DFT results

Li32ScHf15N31 [Cm, no. 8] by DFT (r2SCAN) → volume 10 Å³/atom
barium sulfate [I41/amd, no. 141] by DFT (r2SCAN) → density 4.48 g/cm³, energy above competing phases 38 meV/atom, cohesive energy 5.14 eV/atom [measured: BaSO4 (Pnma): cohesive energy 2929 kJ/mol (298 K, standard enthalpy of atomisation); BaSO4 (barite, Pnma): density 4.5 g/cm³ (pure)]
Zr5Si2C2N6 [R-3m, no. 166], isolated Cu solute atom by DFT (r2SCAN) → heat of solution of Cu 2.32 eV, heat of solution of Cu at saturation 2.32 eV, change of volume by one atom of Cu -2.6 Å³, excess of the heat at saturation over that from the element 0.00 eV
KVO2 [C2/m, no. 12] by r2SCAN+U → bulk modulus 119 GPa
Ba3(O2)7 [C2/m] by r2SCAN+rVV10 → volume 15 Å³/atom
wurtzite AlAs [P63mc] by DFT (r2SCAN) → bulk modulus 76 GPa [measured: AlAs (zincblende, F-43m): bulk modulus 77 GPa]
Mg2HfO4 [P4122, no. 91] by hybrid DFT (HSE06) → calculated band gap 6.6 eV
Cr4C3N [P-6m2, no. 187] by DFT (r2SCAN) → shear modulus 285 GPa, Young's modulus 680 GPa
W7Mo [R-3m], (12-32) surface by DFT (r2SCAN) → surface energy 3.6 J/m2
Lu2Mg3Pb3 [P63/mcm] by DFT (r2SCAN) → calculated band gap 0.0 eV
Li2NiO2 [R-3m, no. 166] by r2SCAN+U+rVV10 → shear modulus 76 GPa, Young's modulus 187 GPa
Cu15IrB16Se16S16 [P1, no. 1] by r2SCANh → formation energy -0.3 eV/atom